Calculated properties

GaSb4Te7 (P-3m1, trigonal)
functional: r2SCAN+rVV10
E_f: -0.14 eV/atom

CaLi4P2 (R-3m, rhombohedral)
functional: r2SCAN meta-GGA
E_f: -0.97 eV/atom

Ru2VNb3 (Cmmm, orthorhombic)
functional: r2SCAN meta-GGA
E_f: -0.28 eV/atom

CsAgIrCl6 (P312)
functional: r2SCAN+rVV10
E_f: -1.05 eV/atom

AgPt2Fe (R-3m, rhombohedral)
functional: r2SCAN meta-GGA
E_f: -0.17 eV/atom

Cd2Mg2RbSb3 (P-4m2, tetragonal)
functional: r2SCAN+rVV10
E_f: -0.43 eV/atom

CsCu2F4 (I41/a)
functional: r2SCAN meta-GGA
E_f: -1.99 eV/atom

La5Ge4 (Pnma, orthorhombic)
functional: r2SCAN meta-GGA
E_f: -0.95 eV/atom

MnPd5Cu4 (P4/mmm)
functional: r2SCAN meta-GGA
E_f: -0.22 eV/atom

Ga4Pt4Ba3 (Cmcm, orthorhombic)
functional: r2SCAN meta-GGA
E_f: -0.86 eV/atom

GaAgLa2 (P4/mmm, tetragonal)
functional: r2SCAN meta-GGA
E_f: -0.46 eV/atom

Ir2RhY3 (P4/mmm, tetragonal)
functional: r2SCAN meta-GGA
E_f: -0.87 eV/atom